Simulation summary

- Fe5B2 in #65: r2SCAN+rVV10 bulk modulus K 214 GPa
- full-Heusler Co2FeGe: r2SCAN+DMFT at 600 K with a fixed double counting, paramagnetic, with an assumed rate for phonons DMFT resistivity at 600 K 162 uOhm cm, Seebeck coefficient S of the paramagnetic phase at T = 600 K from DMFT -41 μV/K
- LaCrTeO6 in #163: r2SCAN+U r2SCAN+U BTE phonon MFP at 50% thermal conductivity accumulation at 300 K 25.1 nm, 4-phonon to total scattering rate ratio τ_4ph⁻¹/τ_tot⁻¹ for heat-carrying modes (phonon BTE, r2SCAN+U, 300 K) 4.4 %
- Co5GaB2 in #71: r2SCAN formation enthalpy -0.11 eV per atom
- Th2N2S in #164: r2SCANh formation enthalpy -2.32 eV per atom
- Ba2SiTe4 in #11: r2SCAN+rVV10 average volume per atom 37.1 Å³/atom
- BaAl4O7 in #15: r2SCAN bulk modulus K 108 GPa
- BiNiO4 in #109: r2SCAN+U r2SCAN+U BTE phonon MFP at 50% thermal conductivity accumulation at 300 K 35.9 nm, 4-phonon to total scattering rate ratio τ_4ph⁻¹/τ_tot⁻¹ for heat-carrying modes (phonon BTE, r2SCAN+U, 300 K) 6.0 %
- Ca2YbO3(0001) slab in #164: r2SCAN surface formation energy 1.85 J/m2
- Cs4V2O7 in #12: r2SCAN+U formation enthalpy -2.39 eV per atom
- BaZn2Sb2(101) slab in #62: PET-MAD, on structures that it relaxed and DFT didn't (remark: on (101), with the saddle 0.35 eV below the gas) H2O dissociation barrier starting from the gas-phase molecule, with energies and relaxed structures from a machine-learned interatomic potential 0.00 eV
- FeNiPt2 in #123: r2SCAN bulk modulus K 232 GPa